DFT results

Crystal  Space group  Case  Method  Volume per atom [Å3/atom]
ZrGe2SiO8  C2  +1.5% biaxial strain in the (001) plane  rigid-ion Morse (force field)  20.2